First-principles data

diindium trisulfide, free-standing 2D crystal; HSEsol; electron affinity (EA) 5.7 eV
BaSrZrTiO6 [Pm], 1/1 superlattice; r2SCAN meta-GGA; D_calc 5.610 g/cm3; average nearest-neighbor distance 2.116 Å; unit-cell parameter a 4.144 Å; length of lattice vector b 4.078 Å; unit cell dimension c 8.058 Å; lattice parameter β (conventional cell) 90.13 degrees
AlAg [Pmma], 1/1 superlattice; DFT (PBEsol); average DOS within approximately ±0.4 eV of the Fermi level 0.269 states/eV per atom
InBiPBr, free-standing 2D crystal; PBE+D3 (remark: doubtful: it includes the strain energy of another functional's geometry); E_f -0.2 eV atom⁻¹
Bi2ScAlO6 [R3m], 1/1 superlattice; DFT (PBEsol); me* 0.39 m_e
molybdenum(IV) telluride, free-standing 2D crystal; DFT-LDA; calculated bandgap energy 1.1 eV
Al2O3 [Cmc21]; DFT (PBEsol); unit-cell parameter a 9.720 Å; length of lattice vector b 5.531 Å; unit cell dimension c 4.942 Å; D_calc 2.549 g/cm3; average nearest-neighbor distance 1.730 Å; average distance from Al to its 4 nearest neighbors 1.771 Å [experiment: Al2O3 (phase not stated): density = 3.95 g/cm³ (fiber)]
tungsten digermanide [I4/mmm]; r²SCAN+D3(BJ); average DOS within approximately ±0.4 eV of the Fermi level 0.216 states/eV per atom
AlVSe4 [P2/m]; HSE06 hybrid DFT; calculated bandgap energy 0.0 eV
YFeNi3Pt [P-6m2]; DFT (PBEsol); E_f -0.3 eV atom⁻¹
lead monoselenide, free-standing 2D crystal, two monolayers stacked with a 180° twist, lead over hollow sites; GLLB-SC; calculated lowest direct bandgap 0.954 eV
Ga2Al2Se3S3 [P1], 1/1 superlattice; DFT (PBE); D_calc 3.568 g/cm3; average nearest-neighbor distance 2.323 Å; unit-cell parameter a 6.706 Å; length of lattice vector b 6.725 Å; unit cell dimension c 7.290 Å; average distance from Se to its 2 nearest neighbors 2.424 Å
rutile VO2 [P42/mnm]; LDA+U; average DOS within approximately ±0.4 eV of the Fermi level 0.547 states/eV per atom; spin polarization near the Fermi level 100 %; largest atomic spin magnetic moment 1.147 Bohr magnetons
PdPtTe2Se2 [P3m1], 2 + 2 superlattice; DFT (PBEsol); volume per atom 22 Å³/atom
GeSb2S4, free-standing 2D crystal, bilayer, parallel stacking, S above subsurface S; rev-vdW-DF2; average DOS within approximately ±0.2 eV of the Fermi level 0.124 states/eV per atom; adhesion energy between the two layers 0.328 J m-2
Y2TaNbO8 [P1], 2/2 superlattice; DFT (PBE); average distance from Ta to its 7 nearest neighbors 2.082 Å
WMoS4 [P-6m2]; GFN1-xTB (tight binding) (remark: doubtful: it relaxed to a cell whose proportions differ from the given one's by over 8%); volume per atom 17 Å³/atom
Bi2FeRuO6 [R3], 2/2 superlattice; DFT (PBEsol) (remark: doubtful); E_f -1.1 eV atom⁻¹
GeBi2Te4, free-standing 2D crystal, double layer, interlayer rotation 180°, Te–Te eclipsed across the interface; DFT-LDA (remark: doubtful); electron affinity (EA) 4.4 eV
CoNiGe4 [R-3m]; MACE-MPA-0 (machine-learned potential); elastic stiffness coefficient c44 43.81 GPa; maximum phonon frequency at Γ (simulation cell) 211.9 cm⁻¹; ν_VRH 0.352; vL (polycrystal) 4.953 km/s; polycrystalline shear wave velocity 2.370 km/s; θD^el 318.0 K
tantalum disulphide, free-standing 2D crystal; rev-vdW-DF2; E_f -1.2 eV atom⁻¹
Mg3Zn3SSe5 [Cm], 1 + 1 superlattice; PET-OMat-S (machine-learned potential); θD^el 264.1 K
LaLuY2O6 [P3m1], 2/2 superlattice; MACE-MPA-0 (machine-learned potential); volume per atom 14 Å³/atom
CoNiAl2 [P4/mmm]; DFT (PBEsol); unit-cell parameter a 4.025 Å; unit cell dimension c 2.845 Å; D_calc 6.180 g/cm3; average nearest-neighbor distance 2.465 Å; average distance from Ni to its 8 nearest neighbors 2.465 Å
Fe6NiPt [P4/mmm], 1/1 superlattice; rSCAN; calculated bandgap energy 0.0 eV
Li2HfTa [Pmm2]; PET-OMAD-S (machine-learned potential); E_f 0.4 eV atom⁻¹
ZrTiN2 [P-6m2], 1/1 superlattice; DFT (PBE); average DOS within approximately ±0.4 eV of the Fermi level 0.313 states/eV per atom
CsRbSe [P4/mmm], 2/2 superlattice; DFT (PBEsol); D_calc 3.677 g/cm3; average nearest-neighbor distance 3.507 Å; unit-cell parameter a 5.744 Å; unit cell dimension c 16.28 Å; average distance from Rb to its 4 nearest neighbors 3.470 Å; average distance from Cs to its 4 nearest neighbors 3.572 Å
MoWO6 [P21/m], 2/2 superlattice; DFT (PBEsol); D_calc 5.597 g/cm3; average nearest-neighbor distance 1.816 Å; unit-cell parameter a 3.972 Å; length of lattice vector b 5.297 Å; unit cell dimension c 10.60 Å; lattice parameter β (conventional cell) 90.01 degrees
Pt2NiPdGe4 [P21], 2/2 superlattice; optB88-vdW; E_f -0.3 eV atom⁻¹
Cs2Ta2Se3S3 [P3m1], 1 + 1 superlattice; r2SCAN meta-GGA; D_calc 5.251 g/cm3; average nearest-neighbor distance 2.662 Å; unit-cell parameter a 7.575 Å; unit cell dimension c 6.115 Å; average distance from S to its 2 nearest neighbors 2.483 Å; average distance from Se to its 2 nearest neighbors 2.622 Å
Cu2AgIn [P4/mmm]; WC; bulk modulus K 123 GPa